Computed values

According to r²SCAN, AlLiGeO$_4$ (Imma, No. 74) has a shear modulus of 116.3 GPa and a Young's modulus of 290 GPa.

At the r²SCAN+rVV10 level, Bi$_2$LuO$_4$Br (P4/mmm, No. 123) shows a shear modulus of 47 GPa and a Young's modulus of 118 GPa.

According to r²SCAN, Mo$_4$W$_4$C$_3$ (P2/m, No. 10) has a shear modulus of 143.1 GPa and a Young's modulus of 373 GPa.

At the r²SCAN level, Zn$_4$NiLaGe$_2$ (P4/mmm, No. 123) shows a shear modulus of 41 GPa and a Young's modulus of 106 GPa.

At the r²SCAN level, MgY$_2$Si$_2$ (P4/mbm, No. 127) shows a shear modulus of 64 GPa and a Young's modulus of 152 GPa.

At the PBE level, Sn$_4$Cu$_4$Er$_3$ (Immm, No. 71) shows a shear modulus of 37.9 GPa and a Young's modulus of 99 GPa.

At the r²SCAN level, Fe$_2$PaP$_2$ (I4/mmm, No. 139) shows a shear modulus of 138 GPa and a Young's modulus of 341 GPa.

At the r²SCAN level, LuRu3Si2 (P6/mmm) (no spin) shows a shear modulus of 83 GPa and a Young's modulus of 218 GPa.